aluminum-doped TiO2 anatase with interstitial hydrogen (2 Al in place of Ti and 2 H_int in 8 formula units), most stable configuration found, fully relaxed cell, P21 symmetry by r2SCAN+rVV10 (remark: not checked against measurements) -> shortest lattice parameter 3.719 Å, intermediate lattice parameter 3.719 Å, largest of the lattice constants a, b and c 9.572 Å, volume per formula unit 33.10 Å³, largest atomic shift from an ideal position 0.52 Å
O dangling bond (backed by one Si) with added H near the interface of SiO2 on Si(001) (model 4), 3.1 Å into the a-SiO2 from interface 2 by HSE (remark: one site in one model; a lower structure may be missing; this method missed its lab check) -> energy of the passivation reaction with respect to free H2 molecules, for a Fermi level at the center of the Si bandgap (negative values exothermic) -1.72 eV
glassy Y2Si2O7, reaction Si-O + H2O → Si-OH + H-O of one molecule with one Si-O bond, one site chosen for a low-lying TS, bond length 1.62 Å, attacked Si neighbors: 4 O, leaving O neighbors: 1 Si + 2 Y, angles to the bond: 94°, 126° by r2SCAN on r2SCAN+rVV10 geometries (remark: barely checked against measurements; a learned potential made the glass; other bonds change too; probably about 0.2 eV too low, to judge by coupled cluster on molecules; the search is unsure in glasses with a metal; includes the molecule's move from another atom, where it may react more easily; the attacked bond doesn't fully break) -> energy barrier relative to the most stable pre-reaction complex at the bond 1.34 eV
an isolated pair of neutral Ge and Cd atoms, lowest electronic state found, head-on collision, by centre-of-mass energy by scalar-relativistic CCSD(T) (remark: not checked against measurements; a point of its curve is missing) -> minimum approach distance at an energy of 1 eV 2.050 Å
reactant complex of the gas-phase reaction Hf(CH3O)3Cp + C6H5OH → Hf(OC6H5)(CH3O)3 + CpH, singlet; second reactant: a molecular model of a phenolic hydroxyl; surface modeled: an oxidised carbon mask, or a resist by ωB97X-D3(BJ) -> ΔS with respect to the free reactants at 298 K and 1 bar -193.0 J/(mol K), net charge of the first reactant fragment from Hirshfeld population analysis 0.06 e
gas-phase dissociative ionization e⁻ + SiMe2(NH2)2 → SiMe2(NH2)⁺ + NH2 + 2 e⁻ by CCSD(T)//ωB97X-D3(BJ) (remark: not checked against measurements) -> 0 K thermochemical limit for the reaction 10.40 eV
Si nitride Si-N bond cleavage by F⁻ (Si(OH)2F-NHSiH3 cluster, water as solvent), associative pathway, 3 additional explicit waters, etchant concentration 1 mol/L by PBE0-D3(BJ)/SMD//B3LYP-D4 (remark: this method missed its lab check) -> Gibbs free energy of the reactant complex relative to the separated reactants at 25 °C 7.0 kJ/mol, free energy of the Si–F bond-forming transition state TS1 relative to the isolated reactants at 25 °C 26.5 kJ/mol, Gibbs free energy of the first intermediate (adduct) relative to the separated reactants at 25 °C 5.0 kJ/mol, ΔG(separated reactants → TS2) at 25 °C (H transfer) 52.7 kJ/mol, G_rel of intermediate 2 (adduct, 25 °C, reference: reactants at infinite separation) 48.4 kJ/mol, ΔG(separated reactants → adduct IM3) at 25 °C 33.2 kJ/mol
CuAl2 (space group No. 140), freestanding (110) thin film (t = 1.98 nm), [001] transport at 300 K, 19 atomic layers, two Al-terminated surfaces with an as-cut outer Al–Cu interlayer distance of 0.77 Å by r²SCAN (remark: not checked against measurements) -> width-normalised ballistic conductance for a chemical potential shift of -0.2 eV 23.6 G₀/nm, width-normalised ballistic conductance for a chemical potential shift of -0.1 eV 24.7 G₀/nm, width-normalised ballistic conductance for a chemical potential shift of +0.1 eV 26.0 G₀/nm, width-normalised ballistic conductance for a chemical potential shift of +0.2 eV 25.3 G₀/nm